rhombohedral barium molybdenum chloride (BaMoCl6) (R-3) by r2SCAN+U+rVV10 → μ_Mo 1.46 Bohr magnetons
monoclinic cobalt tetrafluoroborate (Co(BF4)2) (C2/c) by r2SCAN+U+rVV10 → μ_Co 2.63 Bohr magnetons
trigonal rubidium sodium mercury fluoride (Rb3Na2HgF9) (P-3m1) by DFT (r2SCAN) → μ_Hg 0.52 Bohr magnetons
cubic barium platinum indium oxide (Ba6PtIn2O) (Fm-3m) by DFT (r2SCAN) → μ_In 0.39 Bohr magnetons
monoclinic CuC10N3H9Cl2 (C2) by r2SCAN+rVV10 → μ_Cu 0.60 Bohr magnetons, μ_Cl 0.07 Bohr magnetons
tetragonal intermetallic Sc4Co (I41/amd) by DFT (r2SCAN) → μ_Sc 0.08 Bohr magnetons, μ_Co -0.03 Bohr magnetons
orthorhombic lanthanum rhodium oxide (La3RhO7) (Cmcm) by DFT (r2SCAN) → μ_Rh 0.89 Bohr magnetons
monoclinic thallium copper rhodium fluoride (Tl2Cu3RhF12) (C2/m) by r2SCAN+U → μ_Rh -0.58 Bohr magnetons
orthorhombic intermetallic Y5PtBi2 (Pnma) by r2SCAN+rVV10 → μ_Pt 0.03 Bohr magnetons
monoclinic C14H10CuO4 (P21/c) by r2SCAN+rVV10 → μ_Cu 0.68 Bohr magnetons
monoclinic sodium cerium titanium chloride (Na2CeTiCl8) (P2/m) by r2SCAN+U+rVV10 → μ_Ce 1.00 Bohr magnetons, μ_Ti 0.82 Bohr magnetons
CaEu2I6 (P-31m) by r2SCAN+rVV10 → μ_Eu 6.93 Bohr magnetons
monoclinic neptunium tin fluoride (NpSn2F8) (C2/m) by r2SCAN+rVV10 → μ_Np 2.57 Bohr magnetons
rhombohedral intermetallic Ti2FeCo3 (R-3m) by DFT (r2SCAN) → μ_Ti -0.85 Bohr magnetons, μ_Fe 2.58 Bohr magnetons, μ_Co 1.56 Bohr magnetons
GaUBr5 (C2/c) by r2SCAN+U → μ_U 1.96 Bohr magnetons
Fe2NiRuP2 (Pmc21) by DFT (r2SCAN) → μ_Ni 0.13 Bohr magnetons, μ_Ru 0.09 Bohr magnetons